Computed values

r2SCAN+rVV10 gives a free-standing (011) film of 12 cation layers cut from polar orthorhombic (Pca21) ZrO2 (polar axis c, with 1 × (OH⁻ added on the positive face and H⁺ added on the negative face) per 38 Å² cell) (remark: not checked against measurements) an ECN of cation layer 7 from the P+ surface of 6.8, an ECN of cation layer 8 from the P+ surface of 6.8, an ECN of cation layer 9 from the P+ surface of 6.7, an ECN of cation layer 10 from the P+ surface of 6.7, an ECN of cation layer 11 from the P+ surface of 6.8 and an ECN of cation layer 12 from the P+ surface of 5.3.